Computed values

Calculations on Ag2 Ce1 F8 Zn1 (P-1, triclinic) with DFT-HSE06 yield a calculated band-gap energy of 1.90 eV.